Calculated properties

Calculations on Na3LiH4 (Pm-3m) with LDA (remark: doubtful: it includes the strain energy of another functional's geometry) yield an energy of mixing from NaH and LiH in the Fm-3m structure of 43.21 meV/atom.